Computed values

Compound & Space group & System & Theory & Remark & ¹⁷O quadrupole coupling constant [MHz] & net spin within the atom's Voronoi cell [electrons] \\
\hline
o-HfO2 & Pca2_1, orthorhombic & Ta–Mg defect pair (Ta_Hf–Mg_Hf), charge 0, spin 1/2, about C1 symmetry, nucleus: O with 2 Hf at 1.99 to 2.08 Å and 1 Mg at 2.14 Å, 2.66 Å from the atom with the most spin & r2SCAN on HSE06 geometries & this charge is never the stable one; the electron may be partly the host's own & -0.95 & 0.060 \\